RPBE ΔSCF on r²SCAN+rVV10 geometries run on clean Si-Co-Si trilayer-terminated CoSi₂(111), surface Co atom (bonded to 7 Si, and to Al of the adsorbate; 0.6 Å below the adsorbate-free surface's top heavy atom; one of 3 alike) beside reacted AlEt3 (split into C2H5Al (on Co and Si) and 2 × C2H5 (on Si)), adsorbed at an areal density of 0.91/nm² (remark: its lab check passed, but had no case like this; other products may be lower) finished: Co 2p3/2 BE shift from the substrate signal = -0.32 eV
RPBE ΔSCF on r²SCAN+rVV10 geometries run on clean Co(0001), surface Co atom (bonded to 9 Co, and to Cl of the adsorbate; 0.1 Å above the adsorbate-free surface's top heavy atom; one of 3 alike) beside reacted HCl (split into Cl (on Co) and H (on Co)), adsorbed at an areal density of 1.19/nm² (remark: other products may be lower; about the mean of a spin-split line) finished: Co 2p3/2 BE shift from the substrate signal = -0.19 eV